{"compound": "B4C3Ti4V", "space_group": "P-3m1, no. 164", "method": "DFT-r2SCAN", "density [g cm⁻³]": 4.87, "E_compound − E_competing phases [meV/atom]": 31, "crystal binding energy relative to isolated atoms [eV/atom]": 6.87, "density of states at the Fermi level [per eV per atom]": 0.25}
{"compound": "Ba9La2O36Ti12", "space_group": "P3m1, no. 156", "method": "DFT-r2SCAN", "density [g cm⁻³]": 5.83, "E_compound − E_competing phases [meV/atom]": 23, "crystal binding energy relative to isolated atoms [eV/atom]": 6.56}
{"compound": "O8PdPt2Zn2", "space_group": "C2/m, no. 12", "method": "DFT-r2SCAN", "density [g cm⁻³]": 8.42, "E_compound − E_competing phases [meV/atom]": 102, "crystal binding energy relative to isolated atoms [eV/atom]": 3.99}
{"compound": "BTa3W2", "space_group": "Cmcm, no. 63", "method": "DFT-r2SCAN", "density [g cm⁻³]": 17.01, "E_compound − E_competing phases [meV/atom]": 31, "crystal binding energy relative to isolated atoms [eV/atom]": 8.01, "density of states at the Fermi level [per eV per atom]": 0.52}
{"compound": "Al4Ga4OsRu3", "space_group": "P3_212, no. 153", "method": "DFT-r2SCAN", "density [g cm⁻³]": 8.80, "E_compound − E_competing phases [meV/atom]": 21, "crystal binding energy relative to isolated atoms [eV/atom]": 4.95}
{"compound": "HgMgSn", "space_group": "F-43m, no. 216", "method": "r²SCAN+rVV10", "density [g cm⁻³]": 7.37, "E_compound − E_competing phases [meV/atom]": 136, "crystal binding energy relative to isolated atoms [eV/atom]": 2.03, "density of states at the Fermi level [per eV per atom]": 0.22}
{"compound": "C4IrW5", "space_group": "P-6m2, no. 187", "method": "DFT-r2SCAN", "density [g cm⁻³]": 16.94, "E_compound − E_competing phases [meV/atom]": 29, "crystal binding energy relative to isolated atoms [eV/atom]": 7.91, "density of states at the Fermi level [per eV per atom]": 0.19}
{"compound": "Sr4Dy2NiAl2O11", "space_group": "C2/m", "method": "DFT-r2SCAN", "density [g cm⁻³]": 6.40, "E_compound − E_competing phases [meV/atom]": -1}
{"compound": "Ag3NaS8Sc3Y", "space_group": "R-3m, no. 166", "method": "DFT-r2SCAN", "density [g cm⁻³]": 4.29, "crystal binding energy relative to isolated atoms [eV/atom]": 4.67}
{"compound": "DyLaNi3OP3", "space_group": "P4/nmm, no. 129", "method": "DFT-r2SCAN", "density [g cm⁻³]": 7.18, "E_compound − E_competing phases [meV/atom]": 24, "density of states at the Fermi level [per eV per atom]": 0.50}
{"compound": "AsC4Li4", "space_group": "P2_1/m, no. 11", "method": "DFT-r2SCAN", "density [g cm⁻³]": 2.28, "crystal binding energy relative to isolated atoms [eV/atom]": 4.71, "density of states at the Fermi level [per eV per atom]": 0.223}
{"compound": "HfO3Sn", "space_group": "R3m, no. 160", "method": "DFT-r2SCAN", "density [g cm⁻³]": 7.97, "E_compound − E_competing phases [meV/atom]": 144, "crystal binding energy relative to isolated atoms [eV/atom]": 6.33}